an O vacancy near the interface of amorphous HfO2 on amorphous In2O3, 6.5 Å into the amorphous In2O3 from interface 1 | TASK (remark: one site in one model; the glass itself may hold the carrier; a lower structure may be missing; the same calculation in HSE06 missed its lab check) | trap energy E_T − E_V for the +2/0 transition, with respect to the a-In2O3 valence band: 1.97 eV